α-cristobalite SiO2(101) with 4.9 single silanols per nm², reaction O-Co(C5H5)* + H2O + H2O → O-Co(OH)* + CpH + H2O (co-reactant's ligand exchange; following O-H* + CoCp2 → O-Co(C5H5)* + CpH; the grafted Co is bonded to one O and one OH of the surface), 1.63 nm² cell; rev-vdW-DF2//r2SCAN+rVV10 (remark: not checked against measurements; the reference surface isn't in its lowest form; the reference surface relaxed to a lower form); joint adsorption energy of the two molecules in the pre-reaction state, bound if negative: -1.49 eV; reaction energy from separated reactants to separated products: 0.54 eV; pre-desorption reaction energy, from separated reactants to adsorbed products: -1.45 eV; desorption energy E_des of both volatile products: 1.99 eV
Si(100)-(2×1) slab fully H-capped at the dimers, one H per dimer atom, etch step (*Si)2(*SiH)SnF + HF(g) + H2O(g) → (*Si)(*SiH)SnF2 + *SiH + H2O(g) (HF breaking the Sn-Si back bond, with H2O as the proton's relay; Sn in place of the reacting Si atom), lateral cell area of 1.18 nm²; ωB97M-V//r2SCAN+rVV10 (remark: not checked against measurements); ΔEco-ads of the two molecules prior to reaction (negative means binding): -1.07 eV; reaction energy from the separated reactants to the separated products: -0.03 eV; energy of the adsorbed product state with respect to the separated reactants: -0.58 eV; energy to desorb the gaseous product: 0.55 eV
amorphous Si3N4 with 4.3 NH2 and 4.3 NH per nm², etch step (*N)2(*NH)SiF + HF(g) + H2O(g) → (*N)(*NH)SiF2 + *NH + H2O(g) (HF breaking the Si-N back bond (to *N), with H2O as the proton's relay), at the Si that starts bonded to F at 1.61, N at 1.70, N at 1.78 and N at 1.82 Å, whose 1.78 Å bond breaks, 1.16 nm² cell; RPBE//r2SCAN+rVV10 (remark: not checked against measurements; one patch of a glass that a learned potential made; one site of one small amorphous model; the surface is metastable, as it has a lower form); pre-reaction coadsorption energy of the two molecules (negative values indicate binding): -0.69 eV; overall reaction energy at the best site identified (reactants and products both separated): -1.71 eV